Calculated properties

When ZnNaCsS$_2$ in C2/c, No. 15 is calculated with PET-OMAD-S (machine-learned potential) (remark: without LO-TO splitting), the highest-frequency Γ mode without LO–TO splitting is 317 cm-1.

When a neutral vacant bismuth site (VBi) in BiSnAg$_2$Au$_2$ in I4mm, No. 107 (30-atom cell, from the pure elements) is calculated with MACE-MPA-0 (machine-learned potential), the E$_f$ is 1.0 eV.

When the (100) surface of Pb2CdSeTe2 in C2/m (13.0 Å film) is calculated with PET-OMat-S (machine-learned potential), the surface formation energy is 0.2 J m⁻².

When the (11-20) surface plane of ordered In$_{0.75}$Ga$_{0.25}$Te in R-3m, No. 166 (6.4 Å film) is calculated with HSE06 (remark: doubtful: it includes the strain energy of another functional's geometry), the surface formation energy is 0.3 J m⁻².

When B$_4$P$_3$N in Imm2, No. 44 is calculated with GFN1-xTB (tight binding) (remark: doubtful: the cell and its end members may not have kept one structure), the energy of mixing ΔE$_{mix}$ (reference states: BN and BP, both in space group Fmm2) is 135.1 meV atom⁻¹.

When ordered HgSn$_{0.5}$Ge$_{0.5}$As$_{0.5}$P$_{1.5}$ in P1, No. 1 is calculated with BEEF-vdW, the cell volume per atom is 26 Å³/atom.

When the (110) surface of TaMn2Ge in Fm-3m (4.2 Å film) is calculated with HSE06, the workfunction is 4.3 eV.

We ran r2SCAN+SOC on AlCu$_2$Hf in P6$_3$/mmc, No. 194 and found that its near-Fermi-level density of states (DOS, window half-width ≈ 0.2 eV) is 0.307 states/eV per atom.